Crystal  Symmetry  Method  Result
Hf3 Sc1 Ti2  P-62m  MACE-MPA-0 (machine-learned potential)  polycrystalline shear modulus in the Voigt-Reuss-Hill approximation 50.04 GPa; E_Hill 130.1 GPa; c11 178.2 GPa; c12 79.47 GPa; c13 67.72 GPa; c33 186.2 GPa
Cl6 Cs1 Re1  R-3  PET-OMat-S (machine-learned potential)  polycrystalline shear modulus in the Voigt-Reuss-Hill approximation 2.58 GPa; E_Hill 6.81 GPa; c11 8.54 GPa; c12 3.92 GPa; c13 3.72 GPa; c33 19.70 GPa
NaGaGeSeS3  P1  PET-OMAD-S (machine-learned potential)  polycrystalline shear modulus in the Voigt-Reuss-Hill approximation 10.26 GPa; E_Hill 26.79 GPa; frequency of the highest optical mode at Γ in the computed cell 383.9 1/cm; energy of mixing ΔE_mix (reference states: NaGaGeS4 and NaGaGeSe4, both in space group I-4) 0.612 meV atom⁻¹; VRH Poisson's ratio 0.306; longitudinal sound speed in the polycrystalline material 3.355 km/s
B1 Ga3 P4  Amm2  PET-OMat-S (machine-learned potential)  polycrystalline shear modulus in the Voigt-Reuss-Hill approximation 56.35 GPa; E_Hill 139.4 GPa; VRH Poisson's ratio 0.237; empirically estimated Vickers hardness 8.509 GPa; longitudinal sound speed in the polycrystalline material 6.487 km/s; polycrystalline transverse sound velocity 3.807 km/s
Al4 N3 P1  P-43m  PET-OMAD-S (machine-learned potential)  polycrystalline shear modulus in the Voigt-Reuss-Hill approximation 72.46 GPa; E_Hill 188.5 GPa; c11 217.6 GPa; c12 127.6 GPa; c44 99.72 GPa; VRH Poisson's ratio 0.301
Cu1 Ga1 La1 Mg1  F-43m  PET-MAD-S 1.6 (machine-learned potential)  polycrystalline shear modulus in the Voigt-Reuss-Hill approximation 15.62 GPa; E_Hill 42.94 GPa; c11 88.39 GPa; c12 41.29 GPa; c44 11.80 GPa; VRH Poisson's ratio 0.374
RuNi4Al5  P4/mmm  MACE-MPA-0 (machine-learned potential)  polycrystalline shear modulus in the Voigt-Reuss-Hill approximation 82.55 GPa; E_Hill 213.7 GPa; c11 242.4 GPa; c12 142.1 GPa; c13 133.5 GPa; c33 254.5 GPa
Al4 Cu1 Rh3  Im-3m  PET-OMat-S (machine-learned potential)  polycrystalline shear modulus in the Voigt-Reuss-Hill approximation 63.77 GPa; E_Hill 169.9 GPa; frequency of the highest optical mode at Γ in the computed cell 326.6 1/cm; VRH Poisson's ratio 0.332